Simulation summary

## Co in P63/mmc, free-standing 0.79 nm thick (0001) film, 4 atomic layers, with 9.6 N atoms/nm² adsorbed in an ordered layer on the top face
GGA-PBEsol results
remark: this method missed its lab check on elements' work functions
electron work function W, mean of the top and bottom sides: 5.63 eV

## CoSi in P213, free-standing 1.35 nm diameter [110] nanowire, 84 atoms per repeat, as Co42Si42
r²SCAN results
remark: this method missed its lab check on elements' work functions; magnetic here, unlike the bulk, perhaps spuriously
Φ: 4.57 eV

## an adlayer of Al(CH3) on Al/Ru-terminated RuAl(110), 1.01 nm² cell
rev-vdW-DF2 results
work function at a coverage of 1.0 per nm²: 4.72 eV
mean Bader charge per adsorbate at 1.0 per nm²: 1.04 e
work function at a coverage of 6.9 per nm²: 4.61 eV
mean Bader charge per adsorbate at 6.9 per nm²: 1.06 e
work function at a coverage of 7.9 per nm²: 4.64 eV
mean Bader charge per adsorbate at 7.9 per nm²: 1.08 e

## osmium monosilicide in No. 221, isolated 3.09 nm thick (100) slab, 21 atomic planes, top and bottom surfaces terminated by silicon
RPBE on rescaled r2SCAN geometries results
remark: this method missed its lab check on elements' work functions
Φ: 5.11 eV

## initially bare Nb(110), after adsorbing 9.8 I per nm², 0.92 nm² cell
r2SCAN+rVV10 results
remark: a rebuilt layer, which a real surface needn't reach; this method missed its lab check on level shifts
electron work function: 5.17 eV
ΔΦ relative to the unmodified surface: 0.48 eV

## titanium disilicide in No. 63, free-standing wire, 1.23 nm across and running along [001],, Ti₁₀Si₂₀ per period, 30 atoms in total
PBEsol on rescaled r2SCAN geometries results
remark: this method missed its lab check on elements' work functions
Φ: 3.97 eV

## rhenium in No. 194, isolated 0.63 nm thick (10-11) slab, atomic layers: 6, termination: Re (both surfaces), as-cut outer layer spacing: 0.35 Å
r²SCAN results
remark: this method missed its lab check on elements' work functions
Φ: 5.00 eV

## Al-terminated D023-ZrAl₃(110) covered by an OH adlayer, lateral cell area: 1.47 nm²
rev-vdW-DF2 results
remark: the surface itself rearranges
work function at a coverage of 10.2 per nm²: 2.61 eV
mean Bader charge per adsorbate at 10.2 per nm²: -0.93 e
work function at a coverage of 12.2 per nm²: 2.67 eV
mean Bader charge per adsorbate at 12.2 per nm²: -0.91 e
work function at a coverage of 14.3 per nm²: 2.61 eV
mean Bader charge per adsorbate at 14.3 per nm²: -0.89 e

## H/ZrN(100) with 19.1 H atoms nm⁻² adsorbed on the originally clean surface, A = 0.84 nm² per surface cell
rev-vdW-DF2//r2SCAN+rVV10 results
remark: a rebuilt layer, which a real surface needn't reach
electron work function: 3.65 eV
ΔΦ relative to the unmodified surface: 0.92 eV

## hafnium disilicide in No. 63, free-standing wire, 0.82 nm across and running along [100],, Hf₄Si₈ per period, 12 atoms in total
r²SCAN results
remark: this method missed its lab check on elements' work functions; partly reconstructed from the ideal cut
Φ: 4.17 eV

## vanadium disilicide in No. 180, isolated 1.9 nm thick (0001) slab, 9-layer slab
RPBE on rescaled r2SCAN geometries results
remark: this method missed its lab check on elements' work functions
Φ: 3.97 eV

## initially bare (100) surface of NbN after N→O exchange of 5.2 per nm², A = 0.78 nm² per surface cell
rev-vdW-DF2//r2SCAN+rVV10 results
remark: the slab may be too thin
electron work function: 4.80 eV
ΔΦ relative to the unmodified surface: 1.24 eV